formula & system & theory & remark & energy relative to 0.875 perovskite CaTiO3 + 0.125 perovskite PbTiO3 [meV per formula unit] \\
\hline
Ca-site-substituted CaTiO3 in the perovskite structure (1 Pb per 8 f.u.) & at zero stress & DFT (LDA) & not checked against measurements; the perovskite cell's tilts and polarity may come from its cation order & 50.2 \\